First-principles data

SevenNet-l3i5 (machine-learned potential) gives the barium strontium hafnium oxide BaSrHf2O6 (Fm-3m) an energy relative to the P4/mmm order with 33% unlike pairs of 4.446 meV/atom.